GW (G0W0 from r²SCAN) gives Rb2SeCl6 (Fm-3m) a calculated energy gap of 4.20 eV.
hybrid DFT (HSE06) predicts that BaCaCuF₇ (P2₁/c) has a calculated energy gap of 3.62 eV.